When rock salt-type ZnO:Mg (8.33% of cations) (stress-free, one quasi-random Zn44Mg4O48 cell) is calculated with HSE06 on r2SCAN+rVV10 geometries (remark: the same calculation in r2SCAN+rVV10 missed its lab check), the total energy difference with respect to the wurtzite phase is 227.5 meV per formula unit.
We ran RPBE on rescaled rev-vdW-DF2 geometries on Pt substituting for one Al atom in the top layer of Al/Rh-terminated RhAl(110) (remark: the same calculation in rev-vdW-DF2 missed its lab check on pure metals) and found that its Pt-for-Al substitution energy vs. solid platinum and aluminum is 1.69 eV and its segregation energy relative to the equivalent site 4.3 Å below the surface (negative if this site is favored) is -0.90 eV.
When the reaction CH3N(C)CH2CCH2* + O* → CH3N(C)CH2CCH* + OH* on Ni(111) is calculated with harmonic transition-state theory on optB88-vdW//rev-vdW-DF2 (remark: the same calculation in rev-vdW-DF2 missed its lab check on barriers), the lg(k_f/s⁻¹) at 200 °C, site-normalised, unit coverages is 4.4, the lg(k_f/s⁻¹) at 300 °C, site-normalised, unit coverages is 5.9, the lg(k_f/s⁻¹) at 400 °C, site-normalised, unit coverages is 7.0 and the log10 of the reverse rate constant in s⁻¹ at 300 °C, per site at unit coverages is 1.4.
We ran r2SCAN+rVV10 on antipolar orthorhombic (Pbca) Hf0.5Zr0.5O2 with S on 3.12% of the anion sites (stress-free, one quasi-random Hf16Zr16O62S2 cell) and found that its S effective coordination number is 3.6 and its d_mean(S), bond length is 2.494 Å.
When one Ta atom on defect-free freestanding single-layer 1T-TiS₂ is calculated with HSE06+rVV10 on r2SCAN+rVV10 geometries (remark: not checked against measurements; a lower state that displaces an atom of the sheet isn't counted), the ΔE‡ for passage through the sheet from the most stable site is 1.57 eV.
When gaseous RhMe(CO) (name: carbonyl(methyl)rhodium) is calculated with ωB97M-V without VV10//ωB97X-D3(BJ), the electric dipole moment is 2.87 D.
When Ti on Si's site next to a vacancy of N in beta-Si3N4 in P63/m (charge 0, spin 1/2, on the N site with 3 Si at a mean 1.73 Å, about Cs symmetry, nucleus: Ti with 4 N at 1.91 to 2.75 Å, part of the defect and with the most spin) is calculated with r2SCAN on HSE06 geometries (remark: not checked against measurements), the quadrupole coupling constant eQV_zz/h for titanium-47 is 20.5 MHz.
We ran HISS on a vacancy of Si in 4H-SiC in P63mc (on the hexagonal site of Si, net spin 2 μB at charge 0 and 3 μB at charge -1, in a metastable form at charge 0) (remark: may be a broken-symmetry spin state; such values missed their lab check) and found that its photon energy of vertical emission on electron capture at charge 0, if radiative is 1.70 eV, its E_abs for electron photoemission to the conduction band from q = -1 (vertical) is 2.21 eV, its vertical emission energy for radiative capture of a hole by the defect in charge state -1 is 1.47 eV and its vertical photoionization energy for hole emission from charge state 0 is 1.98 eV.